Task: estimate the DFT-r2SCAN result for a neutral H interstitial in PdBiSe [P213] (24-atom cell, from the pure elements).
Answer: defect formation energy 0.8 eV

Task: estimate the PBEsol+DMFT result for a substitutional manganese impurity (MnSe) in trigonal selenium [P3₁21, trigonal] (with 11.1% manganese).
Answer: largest long-lived d-shell local moment in the paramagnetic state 3.321 μ_B and largest instantaneous d-shell moment m_inst 3.551 μ_B

Task: estimate the DFT-HSE06 result for barium-site yttrium (YBa) (site 3 of 4) in In₃Ba₇O₂ [P2/m, monoclinic] (1 of 14 replaced).
Answer: density of states within about 0.4 eV of the Fermi energy 0.386 states/eV per atom

Q: What does DFT-PBEsol give for arsenic-site lead (PbAs) in Ni₂LaBaAs₂ [P3̄m1, trigonal] (1 of 8 replaced)?
A: The density of states within about 0.4 eV of the Fermi energy is 0.732 states/eV per atom.

Q: What does DFT-PBEsol give for IrPTe [P2₁/c, monoclinic]?
A: The incompressibility is 161 GPa.

Measurements on CoO (NaCl type, Fm-3m) find an ordered moment of 3.8 μB (for Co, extrapolated to 0 K).
Q: What does DFT-PBEsol give for cobalt(II) oxide (CoO) [P6₃mc, hexagonal] (remark: not the ground state)?
A: The maximum site-projected spin moment is 1.018 μ_B.

Task: estimate the DFT-PBEsol result for Pt₄Zr₄SiGe₃ [Pm, monoclinic].
Answer: atomic volume 17 A^3/atom

Task: estimate the DFT-HSE06 result for a neutral missing carbon atom (VC) in AlZr₅C₂ [P6̄m2, hexagonal] (pure-element reservoirs, 32-atom supercell) (remark: doubtful: it includes the strain energy of another functional's geometry).
Answer: defect formation energy 3.0 eV

Task: estimate the PBEsol+DMFT result for tavorite FeLiSO₄F.
Answer: largest long-lived d-shell local moment in the paramagnetic state 3.886 μ_B and largest instantaneous d-shell moment m_inst 3.901 μ_B

Q: What does r²SCAN+rVV10 give for Ge substituting for In in Cu2InGaO4 [Imm2] (1 in 4)?
A: The theoretical widest gap in the density of states around EF is 0.518 eV and the theoretical E_LUMO − E_HOMO is 0.000 eV.

Q: What does DD-RSH-CAM give for a neutral missing sulfur atom (VS) (site 2 of 3) in Cd₄MgS₅ [I4̄m2, tetragonal] (30-site supercell)?
A: The theoretical widest gap in the density of states around EF is 2.858 eV and the theoretical E_LUMO − E_HOMO is 2.858 eV.

Task: estimate the DFT-r2SCAN result for a (010) surface slab of Mg₂BN₂Br (approx. thickness 10 Å, Al instead of the outermost B).
Answer: electron affinity χ 2.9 eV